First-principles data

crystal	system	method	remark	Ru 3d5/2 BE shift from the substrate signal [eV]
bare RuAl(110) surface	surface Ru atom (bonded to 6 Al and 4 Ru, and to Si and Cl of the adsorbate; 0.2 Å above the adsorbate-free surface's top heavy atom; one of 2 alike) beside reacted Si2Cl6 (split into Cl3Si2 (on Ru) and 3 × Cl (on Al and Ru)), adsorbed at an areal density of 1.00/nm²	PBEsol ΔSCF on r²SCAN+rVV10 geometries	its lab check passed, but had no case like this; other products may be lower	0.35